* amorphous InGaZnO4 cooled from the melt at 270 K/ps, H atom (neighbours Ga at 1.67 Å (which has 3 O), In at 1.88 Å (5 O); nearest O at 2.53 and 2.56 Å; H at 2.20 Å) at an O vacancy holding two H (charge 0; as two H on metals; the missing O was bonded to 1 In, 1 Ga and 2 Zn; nearest metals Ga at 1.8 Å, Zn at 2.0 Å, In at 2.2 Å, Zn at 2.3 Å and In at 3.6 Å): HSE06 on r²SCAN geometries (remark: such values missed their lab check, which had only other elements; a learned potential made the glass) ²H QCC (C_Q) 0.091 MHz, η (EFG) 0.01